Calculated properties

Bi2AgZr6 (P-62m) by r2SCAN => electrons per atom (filled shells, Zr 4d) 3.1, band centre from the Fermi level (filled shells, Zr 4d) -1.48 eV, electrons per atom (filled shells, Ag 4d) 9.5, band centre from the Fermi level (filled shells, Ag 4d) -5.83 eV, electrons per atom (filled shells, Bi 6s) 1.6, band centre from the Fermi level (filled shells, Bi 6s) -11.74 eV
AuNb4C2Sb (P-6m2) by r2SCAN => electrons per atom (filled shells, Nb 4d) 4.1, band centre from the Fermi level (filled shells, Nb 4d) -3.25 eV, electrons per atom (filled shells, Au 5d) 9.5, band centre from the Fermi level (filled shells, Au 5d) -4.64 eV, electrons per atom (filled shells, C 2p) 3.2, band centre from the Fermi level (filled shells, C 2p) -4.58 eV
Bi4Rh3La3 (I-43d) by r²SCAN+rVV10 => electrons per atom (filled shells, Bi 6s) 1.6, band centre from the Fermi level (filled shells, Bi 6s) -10.97 eV, electrons per atom (filled shells, Bi 6p) 3.3, band centre from the Fermi level (filled shells, Bi 6p) -2.70 eV
InGdBa2Se5 (Cmc2_1) by r²SCAN+rVV10 => electrons per atom (filled shells, Ba 5p) 6.0, band centre from the valence band top (filled shells, Ba 5p) -12.15 eV, electrons per atom (filled shells, Gd 5d) 1.8, electrons per atom (filled shells, Gd 4f) 7.1, band centre from the valence band top (filled shells, Gd 4f) -4.37 eV, electrons per atom (filled shells, In 5s) 1.0
PtPd6Ni (P4/mmm) by r2SCAN => electrons per atom (filled shells, Ni 3d) 8.6, band centre from the Fermi level (filled shells, Ni 3d) -2.05 eV, electrons per atom (filled shells, Pd 4d) 9.3, band centre from the Fermi level (filled shells, Pd 4d) -2.78 eV, electrons per atom (filled shells, Pt 5d) 9.0, band centre from the Fermi level (filled shells, Pt 5d) -2.88 eV
Pt4La2CaGe3 (P-4m2) by r2SCAN => electrons per atom (filled shells, La 5d) 2.1, band centre from the Fermi level (filled shells, La 5d) -2.74 eV, electrons per atom (filled shells, La 4f) 0.2, band centre from the Fermi level (filled shells, La 4f) -2.22 eV, electrons per atom (filled shells, Pt 5d) 9.0, band centre from the Fermi level (filled shells, Pt 5d) -3.63 eV
Sc4PS3 (I4/mmm) by r2SCAN => electrons per atom (filled shells, Sc 3d) 1.9, band centre from the Fermi level (filled shells, Sc 3d) -3.64 eV, electrons per atom (filled shells, P 3p) 4.1, band centre from the Fermi level (filled shells, P 3p) -3.73 eV, electrons per atom (filled shells, S 3p) 4.8, band centre from the Fermi level (filled shells, S 3p) -5.51 eV
C12H21BrO3 (P-1) by r²SCAN+rVV10 => electrons per atom (filled shells, C 2p) 2.9, band centre from the valence band top (filled shells, C 2p) -4.16 eV, electrons per atom (filled shells, H 1s) 0.7, band centre from the valence band top (filled shells, H 1s) -4.61 eV, electrons per atom (filled shells, O 2p) 4.6, band centre from the valence band top (filled shells, O 2p) -3.47 eV
Rh3Ti2 (I4/mmm) by r2SCAN => electrons per atom (filled shells, Ti 3d) 2.7, band centre from the Fermi level (filled shells, Ti 3d) -2.83 eV, electrons per atom (filled shells, Rh 4d) 8.3, band centre from the Fermi level (filled shells, Rh 4d) -3.05 eV
Mn2Pd8Ga (Immm) by r2SCAN => electrons per atom (filled shells, Ga 4p) 2.0, band centre from the Fermi level (filled shells, Ga 4p) -3.90 eV
AgPd5Ba8 (I-4) by r2SCAN => electrons per atom (filled shells, Ba 5p) 6.0, band centre from the Fermi level (filled shells, Ba 5p) -14.16 eV, electrons per atom (filled shells, Pd 4d) 9.7, band centre from the Fermi level (filled shells, Pd 4d) -2.67 eV, electrons per atom (filled shells, Ag 4d) 9.9, band centre from the Fermi level (filled shells, Ag 4d) -5.11 eV
RhIn8Bi2 (Cm) by r2SCAN => electrons per atom (filled shells, Rh 4d) 8.5, band centre from the Fermi level (filled shells, Rh 4d) -2.46 eV, electrons per atom (filled shells, In 5s) 1.2, band centre from the Fermi level (filled shells, In 5s) -5.16 eV, electrons per atom (filled shells, In 5p) 1.8, band centre from the Fermi level (filled shells, In 5p) -3.47 eV
In2Ag3La (Cmmm) by r2SCAN => electrons per atom (filled shells, In 5s) 1.2, band centre from the Fermi level (filled shells, In 5s) -6.01 eV, electrons per atom (filled shells, In 5p) 2.5, band centre from the Fermi level (filled shells, In 5p) -2.78 eV
Pd2CoTe4 (C2/m) by r2SCAN => electrons per atom (filled shells, Co 3d) 7.9, band centre from the Fermi level (filled shells, Co 3d) -2.25 eV, electrons per atom (filled shells, Pd 4d) 9.2, band centre from the Fermi level (filled shells, Pd 4d) -3.56 eV, electrons per atom (filled shells, Te 5s) 1.9, band centre from the Fermi level (filled shells, Te 5s) -11.91 eV
CaLa2I6 (C2/m) by r²SCAN+rVV10 => electrons per atom (filled shells, La 5d) 2.1, electrons per atom (filled shells, La 4f) 0.2, band centre from the valence band top (filled shells, La 4f) -2.18 eV, electrons per atom (filled shells, I 5p) 5.4, band centre from the valence band top (filled shells, I 5p) -3.81 eV
ZnCu2La3 (P4/mmm) by r2SCAN => electrons per atom (filled shells, Zn 3d) 9.9, band centre from the Fermi level (filled shells, Zn 3d) -7.20 eV
Cs3Ag2BiBr8 (P-3m1) by r²SCAN+rVV10 => electrons per atom (filled shells, Cs 5p) 6.0, band centre from the valence band top (filled shells, Cs 5p) -7.41 eV, electrons per atom (filled shells, Ag 4d) 9.9, band centre from the valence band top (filled shells, Ag 4d) -2.28 eV, electrons per atom (filled shells, Bi 6s) 2.0, band centre from the valence band top (filled shells, Bi 6s) -10.02 eV
SnVNb14 (P4/mmm) by r2SCAN => electrons per atom (filled shells, Sn 5p) 2.9, band centre from the Fermi level (filled shells, Sn 5p) -3.37 eV
tetragonal ruthenium sesquisilicide (P-4c2) by r2SCAN => electrons per atom (filled shells, Ru 4d) 7.6, band centre from the valence band top (filled shells, Ru 4d) -3.19 eV, electrons per atom (filled shells, Si 3p) 2.5, band centre from the valence band top (filled shells, Si 3p) -4.35 eV
LaRh6SiSb3 (P-6m2) by r2SCAN => electrons per atom (filled shells, La 5d) 2.3, band centre from the Fermi level (filled shells, La 5d) -3.26 eV, electrons per atom (filled shells, La 4f) 0.2, band centre from the Fermi level (filled shells, La 4f) -2.08 eV, electrons per atom (filled shells, Rh 4d) 8.4, band centre from the Fermi level (filled shells, Rh 4d) -2.82 eV
C5H4NBr3 (C2/m) by r²SCAN+rVV10 => electrons per atom (filled shells, C 2p) 2.5, band centre from the valence band top (filled shells, C 2p) -5.79 eV, electrons per atom (filled shells, H 1s) 0.6, band centre from the valence band top (filled shells, H 1s) -6.86 eV, electrons per atom (filled shells, N 2p) 3.2, band centre from the valence band top (filled shells, N 2p) -7.09 eV
RhTiAs (Pnma) by r2SCAN => electrons per atom (filled shells, Ti 3d) 2.9, band centre from the Fermi level (filled shells, Ti 3d) -2.14 eV, electrons per atom (filled shells, Rh 4d) 8.3, band centre from the Fermi level (filled shells, Rh 4d) -3.14 eV, electrons per atom (filled shells, As 4s) 1.5, band centre from the Fermi level (filled shells, As 4s) -12.63 eV
UTh3Ca4N8 (R-3m) by r2SCAN => electrons per atom (filled shells, U 5f) 2.7, band centre from the Fermi level (filled shells, U 5f) -1.94 eV, electrons per atom (filled shells, N 2p) 4.2, band centre from the Fermi level (filled shells, N 2p) -3.28 eV
TiGaCsO4 (Cm) by r2SCAN => electrons per atom (filled shells, Ti 3d) 2.1, band centre from the valence band top (filled shells, Ti 3d) -2.48 eV, electrons per atom (filled shells, O 2p) 5.0, band centre from the valence band top (filled shells, O 2p) -1.72 eV